Simulation summary

BaMnGe2 (space group I4/mmm) by PET-OMat-S (machine-learned potential) → lowest zone-center optical phonon frequency (negative if imaginary) 33.27 1/cm
TlPI4 (space group Cmmm) by PET-OMAD-S (machine-learned potential) (remark: without LO-TO splitting) → highest Γ-point phonon frequency 257 1/cm
YNbO4 (space group Cmmm), at 6 GPa by r²SCAN → a-axis lattice constant 6.844 angstrom, lattice constant b 7.014 angstrom, lattice parameter c 3.211 angstrom, density 5.296 g cm⁻³, mean nearest-neighbour distance 2.008 angstrom, minimum first-shell distance around Nb 1.924 angstrom [measured: YNbO4 (C2/c) at ambient pressure: density 5.52 g/cm³]
Ti3Co3GeSi2 (space group P-62m) by revTPSS (remark: doubtful: it includes the strain energy of another functional's geometry) → formation enthalpy -0.78 eV per atom